crystal & space group & system & theory & remark & surface energy per unit area [J m-2] \\
\hline
AlAuLi$_2$As$_2$ & R3m & (11$\bar{2}$0) surface plane, 6.4 Å thin film & RPBE & doubtful: it includes the strain energy of another functional's geometry & 0.3 \\